Calculated properties

Crystal & Symmetry & System & Functional & Result \\
\hline
ScTaC2 & Pmmn & B_{C} defect (next to 2 Sc and 4 Ta), 25% B & WC & density of states within about 0.4 eV of the Fermi level 0.284 states/eV per atom \\
NiAs-type AuSn & - & Ti_{Sn} defect, 6.25% Ti & PBEsol & density of states within about 0.4 eV of the Fermi level 0.447 states/eV per atom; spin polarisation near the Fermi level 10.10 %; net spin moment of the cell 0.988 μB; largest spin moment on one atom 0.658 μB \\
AgInSn & P2/m & - & r2SCAN & density of states within about 0.4 eV of the Fermi level 0.348 states/eV per atom \\
Ti4TaNb3C8 & C2/m & neutral Ti vacancy (site 1 of 2), 48-atom cell & r²SCAN+D3(BJ)-ATM & density of states within about 0.4 eV of the Fermi level 0.258 states/eV per atom \\
Mg3TiRh4 & P4/mmm & - & r2SCAN & density of states within about 0.4 eV of the Fermi level 0.387 states/eV per atom \\
YGa3Al2 & P-3m1 & V_{Ga}^{0} defect (14-fold site), 36-atom cell & HISS & density of states within about 0.4 eV of the Fermi level 0.281 states/eV per atom \\
Hf2MnIr & Fm-3m & Cu substituting for Ir, 1 in 8 & r2SCAN & density of states within about 0.4 eV of the Fermi level 0.306 states/eV per atom \\
RhNi2Zn3 & P4/mmm & Pt_{Ni} defect, 1 in 8 & HSE06 & density of states within about 0.4 eV of the Fermi level 0.234 states/eV per atom \\
CaNi2SiAs & I4mm & As_{Ni}^{0} defect, 25-atom cell & LDA & density of states within about 0.4 eV of the Fermi level 0.514 states/eV per atom \\
AuAg5In2 & Pbam & V_{Au}^{0} defect, 32-atom cell & mBEEF & density of states within about 0.4 eV of the Fermi level 0.291 states/eV per atom \\
Cs2NaNbOF5 & I4mm & Ta_{Nb} defect, 1 in 4 & PBEsol & density of states within about 0.4 eV of the Fermi level 0.295 states/eV per atom \\
LaNiCuGa & R3m & Pt_{Ni} defect, 1 in 8 & HISS & density of states within about 0.4 eV of the Fermi level 0.509 states/eV per atom \\
CoRh3Pt2Al8 & Cm & - & TM & density of states within about 0.4 eV of the Fermi level 0.331 states/eV per atom \\
La2Ni3P4 & P-4m2 & - & r²SCAN+rVV10 & density of states within about 0.4 eV of the Fermi level 0.384 states/eV per atom \\
A15 Mo3Ge & Pm-3n & Pd_{Ge} defect, 1 in 8 & PBEsol & density of states within about 0.4 eV of the Fermi level 0.500 states/eV per atom \\
IrNi3Se8 & - & V_{Se}^{0} defect (next to 3 Ni) in a sheet, 36-atom cell & HISS & density of states within about 0.4 eV of the Fermi level 0.282 states/eV per atom \\